B at a vacancy trap on the Ti sublattice of tetragonal Ti₂N (P4₂/mnm, #136) (B coordinated by 1 N, vacancy formation energy included, B from B₂H₆ releasing H₂, removed Ti referenced to elemental Ti) was studied in r²SCAN+rVV10 on rescaled r²SCAN geometries (remark: not checked against measurements), where its E_sol (no ZPE) equals 4.29 eV and its energy of dissolution (r2SCAN ZPVE included) equals 3.95 eV.
Within PBEsol on r²SCAN geometries, an extra Mg atom in amorphous W4N (relaxed from the largest voids, mean over sites) (remark: not checked against measurements; a learned potential made the glass; the glass settled further at some sites) is found to have a formation energy in the Mg-rich limit (bulk Mg reference) of 1.28 eV.